At the mBEEF level, AcCuO6Te (space group P312) shows a net spin moment of 0.22 μB per atom.